Crystal & Symmetry & System & experimental value & Functional & B0 [GPa] \\
\hline
wurtzite BeTe & - & - & BeTe (F-43m): bulk modulus 66.8 GPa & PBEsol & 60 \\
cubic Cs2H6Pd & #225 & in the unit cell of Rb2PdH6 & - & PET-MAD-S 1.6 (machine-learned potential) & 28 \\
rhombohedral C4Hf5O & #166 & - & - & r2SCAN & 233 \\
hexagonal CaRh3Sn2 & #191 & - & - & PET-MAD-S 1.6 (machine-learned potential) & 113 \\
orthorhombic Ni2Pd3Pt4 & #71 & - & - & MACE-MPA-0 (machine-learned potential) & 206 \\
SrH2S2 & P-3m1 & - & - & vdW-DF & 16 \\
orthorhombic PbV5 & #65 & - & - & r2SCAN & 170 \\
orthorhombic Al3As2BP2 & #35 & - & - & PET-MAD-S 1.6 (machine-learned potential) & 86 \\